First-principles data

formula; case; functional; remark; result
w-ZnO; (0001) film at +2% biaxial strain, lowest unconstrained path found for polarization reversal in 48 formula units; LDA; not checked against measurements; ΔEsw (switching barrier) 58.6 meV per formula unit
Al-doped polar orthorhombic HfO₂ (Pca2₁) with Al on 6.25% of cation sites, compensating vacancies on 1.56% of O sites, and the dopants filling adjacent cation planes normal to b in turn; stress-free, Hf30Al2O63 cell, uniform polarization reversal through the tetragonal structure; LDA; not checked against measurements; "ΔEsw (switching barrier) 33.1 meV per formula unit; reaction energy of polarization switching, E_final − E_initial, without dopant rearrangement 11.0 meV per formula unit; switched charge density along c divided by two (Ps) 49.2 μC cm⁻²"